Computed values

Ba8Bi4H2O (I4/mmm)
functional: r2SCAN+rVV10
G: 21.6 GPa
modulus of elasticity: 53.5 GPa
negative ratio of transverse to axial strain: 0.24
density ρ: 6.21 g/cm^3
incompressibility K: 34.3 GPa
universal anisotropy index A^U: 0.23

CrLiFr2Cl6 (#164)
functional: r2SCAN+U+rVV10
electric field gradient Vzz at Fr: 9.42 ×10²¹ V/m²
asymmetry parameter of the electric field gradient at Fr: 0.00
electric field gradient Vzz at Li: 0.037 ×10²¹ V/m²
asymmetry parameter of the electric field gradient at Li: 0.00
modulus of the lithium nuclear quadrupole coupling e²Qq/h: 0.036 MHz
highest ν_NQR(Li): 0.018 MHz

Ag2BiScS4 (P2/m)
functional: r2SCAN shifted to the HSE06 gap
calculated offset of the absorption onset above the band gap: 0.92 eV
direct absorption edge (α = 10 μm⁻¹): 2.67 eV
α at 589 nm (direct transitions only): 0.00 per μm
ideal PCE at 0.5 μm absorber thickness (direct transitions only): 8.4 %

AgPtBa5 (#11)
functional: r2SCAN
average net Bader charge per Ba atom: 0.72 e
average net Bader charge per Pt atom: -1.86 e
average net Bader charge per Ag atom: -1.72 e